DFT results

Q: What does r²SCAN give for an In atom (bonded to 5 O at 2.04 to 2.38 Å) in amorphous InGaZnO4 with a low mass density of 4.75 g cm⁻³ (defect-free, quenched sample 2) (remark: such values missed their lab check, which had only other elements; a learned potential made the glass)?
A: The C_Q (e²qQ/h) of ¹¹⁵In is -188 MHz and the EFG asymmetry parameter η is 0.53.

Task: estimate the LAK + Landauer transport result for Ti at the Σ3 (111)[1-10] symmetric tilt grain boundary (coherent twin) in fcc Ir (substituting for Ir, 5.21 solute atoms per nm²) (remark: the same calculation in r2SCAN missed its lab check on pure metals' clean boundaries; may not be converged).
Answer: increase in resistance-area product over the clean boundary 0.281 fΩ m², ASR (area-specific resistance) 0.381 fΩ m², mean probability of electron backscattering at the interface 41.4 % and Landauer conductance per unit cross-sectional area 1.087 ×10¹⁵ S/m²

Q: What does TASK give for an O vacancy near the o-Hf0.5Zr0.5O2(100)/a-SiO2 interface (5.8 Å into the amorphous SiO2 from interface 2, at a site bonded to 2 Si) (remark: one site in one model; shallow levels aren't counted)?
A: The favoured charge state with the Fermi level at the valence band edge of orthorhombic Hf0.5Zr0.5O2 is 2 e and the favored charge state at E_F = E_C of orthorhombic Hf0.5Zr0.5O2 is 0.00 e.

Q: What does transition-state theory on rev-vdW-DF2//r2SCAN+rVV10 give for the reaction O-H* + MoO2Cl2 → O-MoO2Cl* + HCl (first ligand exchange) on AlN(10-10) with OH on every surface Al and H on every surface N, one per atom (0.93 nm² cell) (remark: r2SCAN+rVV10 missed its lab check on barriers; the products lie above the transition state)?
A: The decadic logarithm of the rate per available site in 1/s, from the gas phase over the barrier, at 1 Torr and 300 °C is 4.2, the decadic logarithm of the rate per available site in 1/s, from the gas phase over the barrier, at 1 Torr and 400 °C is 3.6, the base-10 logarithm of the rate constant (s⁻¹) at 100 °C, with the adsorbed state as the initial state is 3.0, the base-10 logarithm of the rate constant (s⁻¹) at 200 °C, with the adsorbed state as the initial state is 5.2, the base-10 logarithm of the rate constant (s⁻¹) at 300 °C, with the adsorbed state as the initial state is 6.6 and the base-10 logarithm of the rate constant (s⁻¹) at 400 °C, with the adsorbed state as the initial state is 7.6.